{"compound": "HfSnS3", "space_group": "Pnma", "method": "r2SCAN+rVV10 and r2SCAN", "wavenumber ν̃ of the most intense IR line [cm-1]": 168, "integrated intensity of the strongest infrared absorption band [km/mol]": 1126, "total infrared absorption intensity [km/mol]": 2557, "highest infrared-active longitudinal optical mode frequency [cm-1]": 337}
{"compound": "TlBiSe₂", "space_group": "No. 166", "method": "r2SCAN+rVV10 and r2SCAN", "wavenumber ν̃ of the most intense IR line [cm-1]": 65, "integrated intensity of the strongest infrared absorption band [km/mol]": 1545, "total infrared absorption intensity [km/mol]": 2008, "highest infrared-active longitudinal optical mode frequency [cm-1]": 160}
{"compound": "ZnIrF₆", "space_group": "No. 148", "method": "r2SCAN and HSE06", "wavenumber ν̃ of the most intense IR line [cm-1]": 551, "integrated intensity of the strongest infrared absorption band [km/mol]": 1029, "total infrared absorption intensity [km/mol]": 2134, "highest infrared-active longitudinal optical mode frequency [cm-1]": 651}
{"compound": "BaCu₂Ge₃O₉·H₂O", "space_group": "No. 63", "method": "r2SCAN and HSE06", "wavenumber ν̃ of the most intense IR line [cm-1]": 3386, "integrated intensity of the strongest infrared absorption band [km/mol]": 2562, "total infrared absorption intensity [km/mol]": 12693, "highest infrared-active longitudinal optical mode frequency [cm-1]": 3415}
{"compound": "MnInAlSe4", "space_group": "I-4", "method": "r2SCAN+rVV10 and HSE06", "wavenumber ν̃ of the most intense IR line [cm-1]": 365, "integrated intensity of the strongest infrared absorption band [km/mol]": 526, "total infrared absorption intensity [km/mol]": 1625, "highest infrared-active longitudinal optical mode frequency [cm-1]": 384}
{"compound": "BiCrF₆", "space_group": "No. 148", "method": "r2SCAN+U and HSE06", "wavenumber ν̃ of the most intense IR line [cm-1]": 459, "integrated intensity of the strongest infrared absorption band [km/mol]": 1469, "total infrared absorption intensity [km/mol]": 3667, "highest infrared-active longitudinal optical mode frequency [cm-1]": 631}
{"compound": "Li2Co(SO4)2", "space_group": "P21/c", "method": "r2SCAN+U and HSE06", "wavenumber ν̃ of the most intense IR line [cm-1]": 1085, "integrated intensity of the strongest infrared absorption band [km/mol]": 1899, "total infrared absorption intensity [km/mol]": 7998, "highest infrared-active longitudinal optical mode frequency [cm-1]": 1249}
{"compound": "BiO(NO₃)", "space_group": "No. 54", "method": "r2SCAN+rVV10 and r2SCAN", "wavenumber ν̃ of the most intense IR line [cm-1]": 1559, "integrated intensity of the strongest infrared absorption band [km/mol]": 1563, "total infrared absorption intensity [km/mol]": 6038, "highest infrared-active longitudinal optical mode frequency [cm-1]": 1639}